Q: What does LAK give for a Ti vacancy in a stack of monoclinic HfO2(001) between TiN(111) electrodes (in the electrode's outer plane at interface 1, at a site bonded to 1 Hf + 3 N + 1 O, 6.3×10¹³ per cm²) (remark: one site in one model; the defect moves or rebonds away from this site; not checked against measurements)?
A: The formation energy at the electrode's Fermi level (against hcp Ti) is 1.64 eV.

Q: What does GGA-PBEsol give for Ge on Hf's site in a stack of monoclinic HfO2(010) between Mo(110) electrodes with 5.6 more O per nm² (2.8 Å from the electrode's outer plane at interface 1, at a site bonded to 7 O, 9.4×10¹³ per cm²) (remark: one site in one model; includes another atom's leaving its site; not checked against measurements)?
A: The formation energy at the electrode's Fermi level (against Ge and hcp Hf) is 5.20 eV.

Q: What does LAK give for single missing O atom in a stack of amorphous Ta2O5 between two TiN(001) electrodes with 5.2 further O atoms per nm² (6.8 Å from the electrode's outer plane at interface 2, in the amorphous Ta2O5, at a site bonded to 2 Ta, 8.6×10¹³ per cm²) (remark: one site in one model; includes a wider rearrangement of the stack; a lone defect's would differ; not checked against measurements)?
A: The formation energy at the electrode's Fermi level (against O2 molecules) is 3.73 eV, the scavenging energy to move this site's O into the electrode (negative if favourable) (on an inner site of the electrode's N, which is pushed towards the interface or into it) is 4.07 eV, the scavenging energy to move this site's O into the electrode (negative if favourable) (in a vacancy of N that the electrode already has) is -0.87 eV and the energy to move this site's O to the nearer interface (negative if favourable) is 0.36 eV.

Task: estimate the r²SCAN result for La on Si's site in a stack of amorphous SiO2 between TaN(001) electrodes with 4.0 more O per nm² (9.6 Å from the electrode's outer plane at interface 1, in the amorphous SiO2, at a site bonded to 4 O, 8.0×10¹³ per cm²) (remark: one site in one model; the defect moves or rebonds away from this site; a lone defect's would differ; not checked against measurements).
Answer: formation energy at the electrode's Fermi level (against double hcp La and Si) -0.89 eV